According to DFT-PBEsol, orthorhombic VNi$_{3}$P$_{3}$ (space group Pbam, #55) has a mass density of 6.27 g/cm3 and an electronic DOS g(E$_{F}$) of 0.42 per eV per atom.
At the DFT (r2SCAN) level, orthorhombic Th$_{2}$FeRuC$_{2}$H$_{2}$ (space group Pmmm, #47) shows a mass density of 9.99 g/cm3, an E$_{hull}$ (compound itself excluded from the hull) of 50 meV atom⁻¹, a cohesive energy of 5.73 eV/atom and an electronic DOS g(E$_{F}$) of 0.20 per eV per atom.
At the r²SCAN+U level, Ti2NbO5 (space group P-1) shows a mass density of 4.72 g/cm3 and an E$_{hull}$ (compound itself excluded from the hull) of 82 meV atom⁻¹.
At the DFT (r2SCAN) level, α-V4As3 (space group Cmcm) shows a mass density of 6.62 g/cm3, an E$_{hull}$ (compound itself excluded from the hull) of 23 meV atom⁻¹, a cohesive energy of 4.51 eV/atom and an electronic DOS g(E$_{F}$) of 0.51 per eV per atom.
At the r²SCAN+rVV10 level, hexagonal GdBrCl (space group P6$_{3}$mc, #186) shows a mass density of 5.43 g/cm3, an E$_{hull}$ (compound itself excluded from the hull) of 4 meV atom⁻¹ and a cohesive energy of 4.56 eV/atom.
According to DFT (r2SCAN), Al2NbO5 (space group Pnnm) has a mass density of 4.34 g/cm3, an E$_{hull}$ (compound itself excluded from the hull) of 147 meV atom⁻¹ and a cohesive energy of 6.45 eV/atom.
At the DFT (r2SCAN) level, tetragonal Co$_{3}$WN$_{5}$ (space group I4/mmm, #139) shows a mass density of 7.30 g/cm3, an E$_{hull}$ (compound itself excluded from the hull) of 271 meV atom⁻¹, a cohesive energy of 5.01 eV/atom and an electronic DOS g(E$_{F}$) of 0.30 per eV per atom.
According to r²SCAN+rVV10, hexagonal LaHf$_{3}$As$_{4}$ (space group P6$_{3}$/mmc, #194) has a mass density of 9.31 g/cm3, an E$_{hull}$ (compound itself excluded from the hull) of 113 meV atom⁻¹, a cohesive energy of 5.79 eV/atom and an electronic DOS g(E$_{F}$) of 0.37 per eV per atom.
At the DFT (r2SCAN) level, orthorhombic ScZrMnB$_{6}$ (space group Pbam, #55) shows a mass density of 5.09 g/cm3, an E$_{hull}$ (compound itself excluded from the hull) of 26 meV atom⁻¹, a cohesive energy of 6.37 eV/atom and an electronic DOS g(E$_{F}$) of 0.14 per eV per atom.
At the DFT (r2SCAN) level, FePd5Si3 (space group Amm2) shows a mass density of 8.98 g/cm3, an E$_{hull}$ (compound itself excluded from the hull) of 62 meV atom⁻¹, a cohesive energy of 4.90 eV/atom and an electronic DOS g(E$_{F}$) of 0.32 per eV per atom.
At the DFT (r2SCAN) level, cubic Cd$_{6}$TcO$_{8}$ (space group Fm-3m, #225) shows a mass density of 7.34 g/cm3, an E$_{hull}$ (compound itself excluded from the hull) of 20 meV atom⁻¹ and a cohesive energy of 3.68 eV/atom.
At the r²SCAN+U level, rhombohedral Fe$_{3}$GaO$_{6}$ (space group R-3m, #166) shows a mass density of 5.21 g/cm3 and an E$_{hull}$ (compound itself excluded from the hull) of 122 meV atom⁻¹.
According to DFT (r2SCAN), orthorhombic CaMgGe$_{2}$ (space group Pnma, #62) has a mass density of 3.75 g/cm3, an E$_{hull}$ (compound itself excluded from the hull) of 156 meV atom⁻¹, a cohesive energy of 3.27 eV/atom and an electronic DOS g(E$_{F}$) of 0.08 per eV per atom.
According to r²SCAN+U+rVV10, rhombohedral manganese(II) bromide (space group R-3m, #166) has a mass density of 4.41 g/cm3. In the lab, MnBr2 (CdI2 type, P-3m1) shows a density of 4.385 g/cm³ (298 K, pycnometry in toluene).
According to DFT (r2SCAN), V3MnO (space group Pm-3m) (no spin) has a mass density of 6.53 g/cm3, a cohesive energy of 4.59 eV/atom and an electronic DOS g(E$_{F}$) of 1.483 per eV per atom.
At the DFT (r2SCAN) level, CaRuSiO5 (space group C2/c) shows a mass density of 4.47 g/cm3, an E$_{hull}$ (compound itself excluded from the hull) of 34 meV atom⁻¹ and a cohesive energy of 5.87 eV/atom.
According to r²SCAN+rVV10, rhombohedral Bi$_{3}$SbTe$_{4}$Se$_{2}$ (space group R-3m, #166) has a mass density of 7.23 g/cm3, an E$_{hull}$ (compound itself excluded from the hull) of -2 meV atom⁻¹ and a cohesive energy of 2.89 eV/atom.
According to DFT (r2SCAN), trigonal CaCuNiTe$_{3}$ (space group P3, #143) has a mass density of 5.87 g/cm3, an E$_{hull}$ (compound itself excluded from the hull) of 87 meV atom⁻¹, a cohesive energy of 3.57 eV/atom and an electronic DOS g(E$_{F}$) of 0.42 per eV per atom.
At the DFT (r2SCAN) level, rhombohedral Tl$_{3}$PbNi$_{4}$O$_{14}$ (space group R-3m, #166) shows a mass density of 9.02 g/cm3, a cohesive energy of 3.95 eV/atom and an electronic DOS g(E$_{F}$) of 0.349 per eV per atom.
At the r²SCAN+rVV10 level, monoclinic Sc$_{4}$As$_{2}$S$_{3}$ (space group P2$_{1}$/m, #11) shows a mass density of 3.73 g/cm3, an E$_{hull}$ (compound itself excluded from the hull) of 43 meV atom⁻¹, a cohesive energy of 5.48 eV/atom and an electronic DOS g(E$_{F}$) of 0.01 per eV per atom.
According to DFT (r2SCAN), CuZr2N3 (space group P63/mcm) has a mass density of 6.36 g/cm3, an E$_{hull}$ (compound itself excluded from the hull) of 228 meV atom⁻¹ and a cohesive energy of 6.12 eV/atom.
At the r²SCAN+U level, LiCoMnO4 (space group P4122) shows a mass density of 4.73 g/cm3 and an E$_{hull}$ (compound itself excluded from the hull) of -35 meV atom⁻¹.
According to DFT (r2SCAN), 3C-silicon carbide has a mass density of 3.22 g/cm3, an E$_{hull}$ (compound itself excluded from the hull) of -299 meV atom⁻¹ and a cohesive energy of 6.44 eV/atom. Experimentally, SiC (F-43m) has a density of 3.2 g/cm³ (3C, 300 K) and a cohesive energy of 6.15 eV per atom (zincblende).
According to rVV10, P2S5 (space group C2) has a mass density of 2.27 g/cm3 and an E$_{hull}$ (compound itself excluded from the hull) of 30 meV atom⁻¹. Experimentally, P2S5 (P-1) has a density of 2.03 g/cm³ (298 K).
At the DFT (r2SCAN) level, cubic Ir$_{4}$PtBe$_{16}$Ge$_{3}$ (space group P-43m, #215) shows a mass density of 9.38 g/cm3, an E$_{hull}$ (compound itself excluded from the hull) of 142 meV atom⁻¹, a cohesive energy of 4.77 eV/atom and an electronic DOS g(E$_{F}$) of 0.14 per eV per atom.
According to DFT (r2SCAN), orthorhombic LiCr$_{4}$GaC$_{2}$ (space group Pmma, #51) has a mass density of 5.55 g/cm3, an E$_{hull}$ (compound itself excluded from the hull) of 104 meV atom⁻¹, a cohesive energy of 4.19 eV/atom and an electronic DOS g(E$_{F}$) of 0.39 per eV per atom.
According to r²SCAN+rVV10, monoclinic NbSn$_{2}$Bi (space group C2/m, #12) has a mass density of 8.68 g/cm3, an E$_{hull}$ (compound itself excluded from the hull) of 68 meV atom⁻¹, a cohesive energy of 4.11 eV/atom and an electronic DOS g(E$_{F}$) of 0.49 per eV per atom.
At the r²SCAN+rVV10 level, Al2HfSe5 (space group P3m1) shows a mass density of 5.45 g/cm3, an E$_{hull}$ (compound itself excluded from the hull) of 19 meV atom⁻¹ and a cohesive energy of 4.64 eV/atom.
At the r²SCAN+rVV10 level, rocksalt cadmium selenide shows a mass density of 7.03 g/cm3, a cohesive energy of 2.68 eV/atom and an electronic DOS g(E$_{F}$) of 0.043 per eV per atom. In experiments on CdSe (P63mc), the cohesive energy is 2.51 eV per atom (heats of formation). In experiments on CdSe (cadmoselite, wurtzite type, P63mc), the density is 5.66 g/cm³ (X-ray density).
At the DFT (r2SCAN) level, orthorhombic Ca$_{4}$O$_{3}$ (space group Pmmm, #47) shows a mass density of 2.85 g/cm3, an E$_{hull}$ (compound itself excluded from the hull) of 36 meV atom⁻¹, a cohesive energy of 5.13 eV/atom and an electronic DOS g(E$_{F}$) of 0.14 per eV per atom.
At the DFT (r2SCAN) level, tetragonal AgZn$_{3}$O$_{4}$ (space group P4$_{2}$/mnm, #136) shows a mass density of 6.11 g/cm3, an E$_{hull}$ (compound itself excluded from the hull) of 96 meV atom⁻¹ and a cohesive energy of 3.48 eV/atom.
At the DFT (r2SCAN) level, orthorhombic ScIrB$_{2}$ (space group Pnma, #62) (spin polarisation off) shows a mass density of 9.47 g/cm3, a cohesive energy of 6.76 eV/atom and an electronic DOS g(E$_{F}$) of 0.116 per eV per atom.